* CaO<sub>3</sub>, slab model of the (010) surface, film thickness ~9 Å: HSE12s ionization energy 6.5 eV